Computed values

At the DFT (PBEsol) level, PbIn2Te4 (I422) shows an atomic volume of 33 A^3/atom. According to DFT (PBEsol), monoclinic Ni5Co2Cu4 (Cm, No. 8) has an a-axis lattice constant of 12.63 Å, a b-axis length of 3.498 Å, a c-axis lattice parameter of 5.526 Å, a D_calc of 9.375 g/cm^3, a mean nearest-neighbour distance of 2.433 Å and a conventional unit cell angle β of 105.1 deg. According to r2SCAN meta-GGA, orthorhombic NiPdIn2 (Pmmm, No. 47) (P4/mmm order) has an atomic volume of 16 A^3/atom. At the BEEF-vdW level, tetragonal LaMnGe (P4/nmm, No. 129) (+1% uniaxial strain along [001]) shows a magnetic moment of 0.6 μ_B/atom. According to r2SCAN meta-GGA, monoclinic Ni4CoSn (C2/m, No. 12) (remark: doubtful: it includes the strain energy of another functional's geometry) has a formation energy of 0.0 eV/atom. According to DFT-LDA, tetragonal carbon disulfide (P4_2/mnm, No. 136) (at 0.5 GPa) has an electron effective mass m* of 0.77 m_0. At the HSE06 hybrid DFT level, orthorhombic MnFe2Ge3 (Cmmm, No. 65) shows a DOS near EF (about ±0.2 eV) of 0.303 states/eV per atom, a spin polarisation near the Fermi level of 0.99 % and a max. atomic spin moment ms of 3.697 μ_B. At the PET-OMat-S+D3(BJ) (machine-learned potential) level, monoclinic tantalum diarsenide (C2/m, No. 12) (-1% biaxial strain in the (001) plane) shows a strain energy Es of 3.365 meV per atom and a mean in-plane stress σ∥ (positive = tensile) of -3.081 GPa. At the r2SCAN meta-GGA level, monoclinic Zr2CoPdSi2 (C2/m, No. 12) shows an atomic volume of 16 A^3/atom. At the r2SCAN meta-GGA level, trigonal Cd3ZnS2Te2 (P3m1, No. 156) shows a K0 of 51 GPa. At the DFT (PBEsol) level, cubic BaAlO3 (Pm-3m, No. 221) shows a ν (Hill average) of 0.311, a longitudinal sound velocity vl (polycrystalline) of 6.343 km/s, a transverse sound velocity vt of the polycrystalline aggregate of 3.321 km/s and a θD from the mean sound velocity of 484.5 K. According to v2-sregTM, monoclinic Ag2SnSbSe4 (P2/m, No. 10) has a DOS near EF (about ±0.2 eV) of 0.218 states/eV per atom. According to OFR2, monoclinic PbHgTe2 (C2, No. 5) (remark: doubtful: it includes the strain energy of another functional's geometry) has a relative energy vs. C2/m ordering of 0.246 meV per atom. At the DFT (PBEsol) level, orthorhombic CoCrSb (Pnma, No. 62) shows a DOS near EF (about ±0.4 eV) of 0.997 states/eV per atom and a max. atomic spin moment ms of 2.239 μ_B. According to HSE06 hybrid DFT, tetragonal CsRbCa2P2 (P4mm, No. 99) has a D_calc of 2.927 g/cm^3, a mean nearest-neighbour distance of 3.121 Å, an a-axis lattice constant of 5.076 Å, a c-axis lattice parameter of 7.939 Å and a mean distance between the phosphorus site and the 4 closest atoms of 2.900 Å. At the HSE06 hybrid DFT level, GeSe2 (P41212) (+1.5% shear strain between [100] and [001]) shows a calculated smallest direct gap of 2.459 eV and a median of the energy distribution of optical transitions of 5.499 eV. In the lab, unstrained GeSe2 (P21/c) shows a band gap of 2.5 eV (crystalline). According to optPBE-vdW, rhombohedral Zr4SiN5 (R-3m, No. 166) (at 2 GPa) has an atomic volume of 11 A^3/atom. According to DFT (PBEsol), rhombohedral BaSrNi6 (R-3m, No. 166) (at 4 GPa) has a DOS near EF (about ±0.2 eV) of 0.876 states/eV per atom. According to r2SCAN meta-GGA, Sr2Pt3AuGa4 (P-4m2) (-1% biaxial strain in the (001) plane) has a DOS near EF (about ±0.2 eV) of 0.469 states/eV per atom, a strain energy Es of 0.823 meV per atom and a mean in-plane stress σ∥ (positive = tensile) of -0.619 GPa. At the HSE06+BSE level, zincblende magnesium telluride (-3% uniaxial strain along [111]) shows a median of the energy distribution of optical transitions of 4.454 eV. At the DFT (PBEsol) level, alpha-cobalt (P6_3/mmc, No. 194) shows a DOS near EF (about ±0.2 eV) of 0.854 states/eV per atom, a spin polarisation near the Fermi level of -63.19 % and a max. atomic spin moment ms of 1.575 μ_B. Measurements on it find an ordered moment of 1.72 μB (for Co, 0 K, neutron diffraction). At the r2SCAN+SOC level, rhombohedral PtAu2AgIn2 (R3m, No. 160) (at 3 GPa) shows a DOS near EF (about ±0.2 eV) of 0.369 states/eV per atom. At the DFT (PBEsol) level, tetragonal Cr2Mn3Al (P4/mmm, No. 123) (at 7.5 GPa) shows a DOS near EF (about ±0.2 eV) of 0.687 states/eV per atom. At the r2SCAN meta-GGA level, Mg3AlSn4 (Pmmm) shows a DOS near EF (about ±0.2 eV) of 0.396 states/eV per atom.